First-principles data

Compound  Case  Theory  Remark  Result
strontium and tungsten co-doped ZrO₂, monoclinic P21/c polymorph, 3.12% and 3.12% of cation sites respectively  fully relaxed Zr₃₀SrWO₆₄ supercell, one special quasi-random structure  HSE06 on r2SCAN+rVV10 geometries  not checked against measurements  E − E_Pca2_1 -49.9 meV per formula unit
the gas-phase dissociative ionization e⁻ + Nb(O)H(OiPr)2 → NbO(OiPr)2 + H⁺ + 2 e⁻  -  ωB97M-V//ωB97X-D3(BJ)  not checked against measurements  0 K thermochemical threshold energy 16.61 eV
amorphous SnO₂ network  reaction Sn-O + NH3 → Sn-NH2 + H-O of one molecule with one Sn-O bond, one bond chosen for a low-lying TS, d(Sn–O) = 2.01 Å, ∠Sn–O–Sn = 132° and 138° from this bond, 6 O on the attacked Sn, 3 Sn on the leaving O  r2SCAN+rVV10  barely checked against measurements; a learned potential made the glass; other bonds change too; probably about 0.2 eV too low, to judge by coupled cluster on molecules; the search is unsure in glasses with a metal; includes the molecule's move from another atom, where it may react more easily; the attacked bond doesn't fully break  E_TS − E(lowest state of the molecule beside the bond) 0.47 eV
splitting of Co(CO)₃(NO)* into Co(CO)₃* and NO* on the silicon-terminated (111) face of CoSi₂ already carrying 5.4 adsorbed cobalt atoms per square nanometer  in-plane cell area 1.12 nm²  optB88-vdW//rev-vdW-DF2  the same calculation in rev-vdW-DF2 missed its lab check on clean surfaces' barriers  apparent activation energy relative to the gas-phase reactant -2.05 eV